Computed values

We ran LDA on Hg4SeS3 [P-43m] and found that its mixing energy relative to HgS and HgSe in the F-43m structure is 3.260 meV/atom.